Calculated properties

HSE06 hybrid DFT gives C on O's site in monoclinic HfO2 (P21/c) (on the O site with 4 Hf neighbours at a mean 2.20 Å, net spin 0 μB at charge 0 and 1 μB at charge -1) (remark: one charge is never the lowest (negative U); a lower electronic state was found; the carrier changes its orbital on the way; one vibration describes it poorly; from an extrapolated curve; such barriers missed their lab check, and real ones can be far lower) a classical barrier to electron trapping by the defect in charge state 0, from configuration-coordinate curves of 0.05 eV and a Marcus electron-capture barrier, q = 0 of 0.00 eV.